Calculated properties

r²SCAN gives K3Na2LiAsP17 (P1) (temperature: 300) a c-axis phonon thermal conductivity κph at T = 300 K (Boltzmann transport equation, r²SCAN meta-GGA) of 0.32 W/m·K. r²SCAN predicts that MgPtTeO6 (P42nm) (temperature: 300) has a c-axis phonon thermal conductivity κph at T = 300 K (Boltzmann transport equation, r²SCAN meta-GGA) of 34.91 W/m·K. r2SCAN+rVV10 predicts that MgBeTeS (R3m) (temperature: 300) has a c-axis phonon thermal conductivity κph at T = 300 K (Boltzmann transport equation, r²SCAN meta-GGA) of 17.87 W/m·K. r²SCAN predicts that β-cristobalite silica (I-42d) (temperature: 300) has a c-axis phonon thermal conductivity κph at T = 300 K (Boltzmann transport equation, r²SCAN meta-GGA) of 10.71 W/m·K. As measured, SiO2 (α) has a thermal conductivity of 12 W/(m K) (along c, 300 K). r2SCAN+rVV10 predicts that NaPbLaTe3 (Imm2) (temperature: 300) has a c-axis phonon thermal conductivity κph at T = 300 K (Boltzmann transport equation, r²SCAN meta-GGA) of 0.88 W/m·K. r2SCAN+rVV10 predicts that ZnBeSe2 (R3m) (temperature: 300) has a c-axis phonon thermal conductivity κph at T = 300 K (Boltzmann transport equation, r²SCAN meta-GGA) of 19.88 W/m·K. r²SCAN predicts that zinc germanium nitride (P-4m2) (temperature: 300) has a c-axis phonon thermal conductivity κph at T = 300 K (Boltzmann transport equation, r²SCAN meta-GGA) of 63.50 W/m·K. r²SCAN predicts that WB6O12 (R-3) (temperature: 300) has a c-axis phonon thermal conductivity κph at T = 300 K (Boltzmann transport equation, r²SCAN meta-GGA) of 3.02 W/m·K. r²SCAN predicts that AlSiCN (R3m) (temperature: 300, grain: 20) has a c-axis phonon thermal conductivity κph at T = 300 K (Boltzmann transport equation, r²SCAN meta-GGA) of 226.64 W/m·K. r²SCAN gives MgBeSi2As4 (I-42m) (temperature: 300) a c-axis phonon thermal conductivity κph at T = 300 K (Boltzmann transport equation, r²SCAN meta-GGA) of 31.74 W/m·K. r2SCAN+rVV10 gives CuTeSeI (P21/c) (temperature: 300) a c-axis phonon thermal conductivity κph at T = 300 K (Boltzmann transport equation, r²SCAN meta-GGA) of 0.49 W/m·K. r2SCAN+rVV10 predicts that ordered Rb0.5Na0.5AlBiSb3 (Pmn21) (temperature: 300) has a c-axis phonon thermal conductivity κph at T = 300 K (Boltzmann transport equation, r²SCAN meta-GGA) of 0.42 W/m·K.